We ran r²SCAN+rVV10 on the (001) surface of Sc2Si2O7 (space group P21/m) and found that its surface formation energy is 1.28 J/m2.

We ran r2SCAN meta-GGA on GaV$_{5}$C$_{2}$(121) (space group Immm) and found that its surface formation energy is 2.66 J/m2.

When the (010) surface of Mg2HgSe3 (space group Cmc21) is calculated with r2SCAN meta-GGA, the surface formation energy is 0.37 J/m2.

When Sn$_{2}$Y(131) (space group Cmcm) is calculated with DFT (PBEsol), the surface formation energy is 0.96 J/m2.

We ran r2SCAN meta-GGA on Cu$_{31}$Ba$_{16}$TlO$_{32}$(201) (space group C2/m) and found that its surface formation energy is 0.68 J/m2.

When the (130) surface of Ni3(AsO4)2 (space group Cmce) is calculated with r²SCAN+U+rVV10, the surface formation energy is 1.44 J/m2.

When Ac$_{4}$GeTe$_{3}$(010) (space group Cmmm) is calculated with r2SCAN meta-GGA, the surface formation energy is 0.51 J/m2.

We ran r2SCAN meta-GGA on the (112) surface of SrMgPd (space group Pnma) and found that its surface formation energy is 0.72 J/m2.